First-principles data

Crystal & Space group & Theory & N 2p PDOS per atom integrated over occupied states & Occupied N 2p band center relative to the valence band maximum [eV] \\
\hline
C$_{16}$H$_{14}$N$_2$O$_{10}$ & P$\bar{1}$ & r2SCAN+rVV10 & 3.2 & -4.09 \\